First-principles data

HSE06 (relaxed in HSE06) + transition-state theory with r²SCAN prefactors gives interstitial H in amorphous In-Zn-O with an In/Zn atomic ratio of 1/2 (model 6 (156 atoms/cell)) (remark: a learned potential made the glass; the activation energy is too high, to judge by measurements) a log10 of the diffusivity's Arrhenius prefactor in cm²/s (charge +1, 100 to 400 °C) of -0.6.